Computed values

We ran PBEsol ΔSCF on r2SCAN+rVV10 geometries on a surface As atom (bonded to 3 Ga, and to Al of the adsorbate; 0.2 Å below the adsorbate-free surface's top heavy atom) beside intact adsorbed AlMe2(OiPr) on clean GaAs(110) (0.74 nm⁻² coverage) (remark: its lab check passed, but had no case like this) and found that its core-level As 3d5/2 binding-energy shift (relative to the substrate's own line) is 0.10 eV.
When a free-standing (-201) film of 4 cation layers cut from θ (C2/m) Al2O3 (indexed on a 11.8 × 2.9 × 5.6 Å cell, bare) is calculated with r2SCAN+rVV10 (remark: not checked against measurements), the surface energy (mean of both faces) is 1.67 J/m².
When the Ti-N pair (Ti_Hf–N_O) in monoclinic HfO2 (P21/c) (charge 0, spin 1/2, on the O site with 3 Hf at a mean 2.08 Å, about C1 symmetry, nucleus: N with 1 Ti at 1.95 Å and 2 Hf at 2.16 to 2.22 Å, part of the defect and with the most spin) is calculated with DD-PBE0 on HSE06 geometries (remark: this charge is never the stable one), the isotropic ¹⁴N hyperfine coupling a is 18.3 MHz, the axial ¹⁴N hyperfine coupling b (A∥ = a + 2b) is 36.1 MHz, the quadrupole coupling eQVzz/h of ¹⁴N is 6.05 MHz and the net spin on the atom (in its Voronoi cell) is 0.844 electrons.
We ran DD-PBE0 on HSE06 geometries on La on Zr's site next to Ti on Zr's site in monoclinic ZrO2 (P21/c) (charge 0, spin 1/2, about C1 symmetry, nucleus: Zr with 7 O at 2.02 to 2.36 Å, 2.18 Å from the atom with the most spin) (remark: a lower, rearranged state exists; the isotropic part is numerically unsure by about 3 MHz; the isotropic part lacks core polarization) and found that its isotropic ⁹¹Zr hyperfine coupling a is 11.9 MHz.
When the reaction In (second layer) + Si (top layer) → In (top layer) + Si (second layer) (direct exchange between the top two layers; the two bonded atoms swap places directly, with no adatom or vacancy to help) on biaxially strained (+3.0%) clean Si(001)-(2×1) (cell cross-section 2.51 nm² parallel to the surface) is calculated with transition-state theory on r2SCAN+rVV10 (remark: not checked against measurements; a bare dimer is flat rather than buckled in some state; its electronic state is in doubt; on this stretched face a flat dimer may be lower), the log10 of the rate constant of crossing the barrier in s⁻¹ (400 °C) is 4.5, the log10 of the rate constant of crossing the barrier in s⁻¹ (600 °C) is 6.6, the log10 of the rate constant of crossing the barrier in s⁻¹ (800 °C) is 7.9 and the log10 of the rate constant of crossing the barrier in s⁻¹ (1000 °C) is 8.7.
We ran HSE on vanadium (V, which isn't a vacancy) on Si's site in 3C-SiC (F-43m) (in its lowest form at each charge) (remark: not checked against measurements) and found that its transition level above the valence band top at a hydrostatic volume change of -1.5% (0/-1) is 2.146 eV, its transition level above the valence band top at a hydrostatic volume change of +1.5% (0/-1) is 2.034 eV, its transition level above the valence band top at +2% biaxial strain in the (001) plane in the most favourable orientation (0/-1) is 1.878 eV, its transition level above the valence band top at -1% strain under uniaxial stress along [110] in the most favourable orientation (0/-1) is 2.062 eV and its transition level above the valence band top at +1% strain under uniaxial stress along [110] in the most favourable orientation (0/-1) is 2.032 eV.
We ran HSE on the N-Sb pair (N_i–Sb_Si) in diamond cubic Si (lowest-energy configuration for each charge state) and found that its lowest principal value of the elastic dipole (positive if it expands the crystal) (charge +1, Fermi level at the valence band top) is 0.1 eV, its middle principal value of the elastic dipole (positive if it expands the crystal) (charge +1, Fermi level at the valence band top) is 11.3 eV and its highest principal value of the elastic dipole (positive if it expands the crystal) (charge +1, Fermi level at the valence band top) is 19.8 eV.
We ran r²SCAN on a Ga atom (bonded to 4 O; 2.90 Å from the defect) at an O vacancy (charge +2; the missing O was bonded to 2 In and 1 Zn; nearest metals In at 2.3 Å, In at 2.5 Å, Zn at 2.8 Å, Ga at 2.9 Å and Ga at 3.0 Å) in a-InGaZnO (In:Ga:Zn = 2:1:3) (remark: not checked against measurements; a learned potential made the glass; without the cell's charged background, about 0.2 eV higher per unit of positive charge; with the core hole its sign may differ) and found that its initial-state Ga 1s binding-energy shift (relative to its element's mean in the defect-free film) is 0.07 eV and its initial-state Ga 1s binding-energy shift (relative to the same atom without the defect) is -0.22 eV.
We ran ωB97X-D3(BJ) on the transition state for the oxidative addition reaction MoCl4 + H2S → MoH(SH)Cl4 in the gas phase (singlet PES) and found that its S-H distance (breaking bond) is 1.61 Å, its S-H Mayer bond order (breaking bond) is 0.44, its Mo-S distance (forming bond) is 2.38 Å, its Mo-S Mayer bond order (forming bond) is 0.97, its Mo-H distance (forming bond) is 1.70 Å and its Mo-H Mayer bond order (forming bond) is 0.50.
We ran r2SCAN on r2SCAN+rVV10 geometries on reacted GaMe3 (split into C2H6ClGa (with Cl from the slab, with no bond to the surface) and CH3 (on Si)) on Cl-terminated α-cristobalite SiO2(101) (4.9 Cl/nm²) (0.61 nm⁻² coverage) (remark: other products may be lower) and found that its shift of the vacuum level by the adsorbate (relative to the adsorbate-free surface) is -0.33 eV.
We ran HSE on the Cd-Cd pair (Cd_Ga–Cd_Ga) in wurtzite GaN (total spin moment of 1 μB in the -1 charge state and 0 μB in the -2 charge state) (remark: the pair isn't bound at some charges; from an extrapolated curve; such barriers missed their lab check, and real ones can be far lower) and found that its classical capture barrier from the configuration-coordinate curves (hole capture at charge -2) is 0.89 eV.
We ran rev-vdW-DF2 on the band of the O-H stretch of hydrogen-bonded OH bonded to Ga and In (the lower in wavenumber of 2 such; one mode per cell) at the reacting site after the step O-H* + O-WF5* → (O)2WF4* + HF (earlier: WF6 binds at O-H and loses F as HF) on amorphous InGaZnO4 with 6.9 OH/nm² (cell covering 1.2 square nanometres) (remark: not checked against measurements; one small patch, and a learned potential made the glass; the product may have lower forms) and found that its infrared intensity (per cell, field normal to the surface) is 15 km/mol.
When the aqueous cleavage of the Ge-O bond of GeH(SiH3)2-OH (a cluster model of SiGe) by HF (3 further explicit waters, etchant at 1 mol/L, associative path) is calculated with ωB97M-V/SMD//B3LYP-D4 (remark: this method missed its lab check), the Gibbs energy of the reactant complex relative to the separated reactants (25 °C) is 17.8 kJ/mol, the Gibbs energy of the first transition state relative to the separated reactants (Ge-F forms and 4 H transfers, 25 °C) is 61.8 kJ/mol, the Gibbs energy of the intermediate relative to the separated reactants (adduct, 25 °C) is 2.2 kJ/mol and the Gibbs energy of the product complex relative to the separated reactants (25 °C) is 4.9 kJ/mol.
We ran r²SCAN on an O atom (bonded to 4 In; to 5 In without the defect; 2.55 Å from the defect) at an O vacancy (charge +2; the missing O was bonded to 3 In and 1 Ga; nearest metals In at 2.1 Å, Ga at 2.4 Å, In at 2.5 Å, In at 2.7 Å and Ga at 3.3 Å) in a-InGaO (In:Ga = 3:1) (remark: not checked against measurements; a learned potential made the glass; without the cell's charged background, about 0.2 eV higher per unit of positive charge; with the core hole its sign may differ) and found that its initial-state O 1s binding-energy shift (relative to its element's mean in the defect-free film) is 0.12 eV and its initial-state O 1s binding-energy shift (relative to the same atom without the defect) is 0.15 eV.
When gaseous MgCp(NEt2) (name: (cyclopentadienyl)(diethylamido)magnesium) is calculated with PBE0-D3(BJ)//ωB97X-D3(BJ) (remark: not checked against measurements), the vertical ionization energy is 6.83 eV and the adiabatic ionization energy is 6.60 eV.
We ran ωB97M-V/SMD//B3LYP-D4 on the aqueous cleavage of the Si-Si bond of SiH(SiH3)2-SiH3 (a cluster model of silicon) by water (6 further explicit waters, in pure water, associative path) (remark: this method missed its lab check) and found that its gas-phase electronic part of the Gibbs energy barrier at 25 °C is 138.3 kJ/mol, its continuum solvation part of the Gibbs energy barrier at 25 °C is -51.0 kJ/mol, its zero-point part of the Gibbs energy barrier at 25 °C is 2.3 kJ/mol, its thermal enthalpy part of the Gibbs energy barrier at 25 °C is -2.4 kJ/mol and its entropic (-TΔS) part of the Gibbs energy barrier at 25 °C is 52.9 kJ/mol.